Formula; System; Theory; Remark; ⁶⁷Zn quadrupole coupling C_Q (eQV_zz/h) [MHz]; Asymmetry parameter η of the electric field gradient tensor
amorphous InGaZnO4 of low density (4.75 g/cm³); Zn atom (bonded to 4 O at 1.88 to 2.34 Å), defect-free, quenched sample 8; r2SCAN; "such values missed their lab check; a learned potential made the glass; the sign means little, as η is near 1"; -36.1; 0.98